Computed values

When Ba5Cr5O14(10-10) (P-3m1, #164) is calculated with r2SCAN, the surface energy is 0.88 J/m².
When Ge3SbTe6(20-1) (P21/m, #11) is calculated with r²SCAN+rVV10, the surface energy is 0.25 J/m².
When IrCu72Si23 (P-6m2, #187) is calculated with r2SCAN, the calculated band gap is 0.00 eV.
When Li4Pd2Sn (P1, #1) is calculated with r²SCAN+rVV10, the calculated band gap is 0.00 eV.
We ran r²SCAN+rVV10 on SrGa2Sb2O7 (R32) and found that its volume is 16.7 Å³ per atom.
We ran vdW-DF3-opt2 on Bi3InTe4 (R-3m, #166) and found that its formation energy is -0.20 eV per atom.
We ran r2SCAN on LuMn2Ge2 (I4/mmm, #139) and found that its formation energy is -0.50 eV per atom.
We ran r²SCAN+U on Mg5VO6 (C2/m, #12) and found that its magnetic moment is 0.00 μB per atom.
We ran G₀W₀@r²SCAN on Sr2(O2)F2 (C2/m, #12) (start: r²SCAN) and found that its least direct gap by G0W0 from r2SCAN is 6.98 eV and its excess of the least direct gap over the band gap by G0W0 from r2SCAN is 0.40 eV.
When CuIn3Se5(100) (P1, #1) is calculated with r2SCAN, the surface energy is 0.46 J/m².
When TmAgSi (P-62m, #189) is calculated with r2SCAN, the density is 8.79 g/cm³, the energy above competing phases is -41 meV/atom and the states at Fermi level is 0.13 per eV per atom.
We ran r2SCAN on Eu2TiO4 (I4/mmm, #139) and found that its bulk modulus is 153 GPa.
When PbZr2O2 (I4/mmm) is calculated with r²SCAN+rVV10, the elongation of the equilibrium shape is 1, the flatness of the equilibrium shape is 1.11, the share of the equilibrium shape on its main form of face is 35 %, the mean surface energy of the equilibrium shape is 1.252 J/m², the formation energy of a 5 nm particle is -2.170 eV per atom and the sphericity of the equilibrium shape is 0.94.
We ran HSE06 on MgGeTeO6 (R3, #146) and found that its calculated least direct gap is 5.01 eV, its density is 5.13 g/cm³ and its energy above competing phases is 35 meV/atom.
We ran r2SCAN on FeB-type LaCu and found that its spin polarisation of the current, negative for the minority spin is 0.00 %, its lowest plasma frequency of any direction is 2.14 eV, its highest plasma frequency of any direction is 2.85 eV, its resistivity times mean free path is 30.0 10⁻¹⁶ Ω m², its resistivity times mean free path, along the best axis is 25.6 10⁻¹⁶ Ω m² and its resistivity times mean free path, along the worst axis is 34.3 10⁻¹⁶ Ω m².
When Gd2HfN3 (C2/m, #12) is calculated with r2SCAN, the magnetic moment is 0.00 μB per atom.
When Ta4CoGe (I422, #97) (no spin) is calculated with r2SCAN, the density is 14.76 g/cm³, the cohesive energy is 7.04 eV/atom and the states at Fermi level is 0.844 per eV per atom.
We ran GW (G₀W₀@r²SCAN) on Mg2GaAsN4 (Pmn21, #31) (start: r²SCAN) and found that its calculated band gap is 4.02 eV.
We ran HSE06+MBD-FI (on r²SCAN+D4's structures) on α-MoO3 (scheme: MBD-FI, parts: layers) and found that its exfoliation energy in HSE06+MBD-FI is 17.78 meV/Å².
When Lu24Cu7VO48 (P1, #1) is calculated with r²SCAN+U, the bulk modulus is 161 GPa.
When RhSbSe (P213, #198) is calculated with r²SCAN+rVV10, the shear modulus is 77 GPa and the Young's modulus is 193 GPa.
We ran r2SCAN on PrAgAl (Imm2, #44) (remark: 4f moments left out) and found that its magnetic moment is 0.00 μB per atom.
We ran the study of doping limits (r²SCAN+rVV10, against HSE06's band edges) on AgAl3As2Te2 (P-4m2, #115) and found that its n-type doping limit below the conduction-band bottom is 1.03 eV and its p-type doping limit above the valence-band top is -0.26 eV.
We ran PBEsol on Ca5Ni2Sb(001) (I4/mcm, #140) (no spin) and found that its surface energy is 0.66 J/m².